Calculated properties

With DFT-LDA, we obtain for trigonal Sc2InAlN4 (space group P3m1, trigonal) (P = 4 GPa) (remark: doubtful: the cell's symmetry or starting geometry may have kept it from a lower structure) a theoretical E_g (direct) of 1.839 eV.
With HSE, we obtain for orthorhombic K2Na2MgZn3P4 (space group Fmm2, orthorhombic) (+2% axial strain in the [100] direction) an average volume per atom of 22 Å³ per atom.
Calculations on CuBS2 (space group I-42d) with GGA-PBEsol yield an ω_max(Γ) of the simulation cell of 658.1 1/cm.
With r²SCAN, we obtain for trigonal CGe9Si2 (space group P3m1, trigonal) an average DOS within approximately ±0.4 eV of the Fermi level of 0.075 states/eV per atom.
With PET-OMAD-S (machine-learned potential), we obtain for monoclinic MgPb3Sn2Te6 (space group C2/m, monoclinic) a bulk modulus of 44 GPa.
With GGA-PBEsol, we obtain for tetragonal FeNi3 (space group P4/mmm, tetragonal) (remark: not the ground state) a magnetic moment of 0.1 Bohr magnetons per atom. Experiment gives FeNi3 (Cu3Au type, Pm-3m) a saturation moment per atom of 1.2 μB (0 K, ordered state).
Calculations on orthorhombic Na4AuBr3 (space group Cmmm, orthorhombic) with vdW-DF-cx yield a ΔH_f of -1.4 eV/atom.
With GGA-PBEsol, we obtain for trigonal RbLiZnF6 (space group P312, trigonal) (remark: without LO-TO splitting) a highest-frequency Γ mode without LO–TO splitting of 464 1/cm.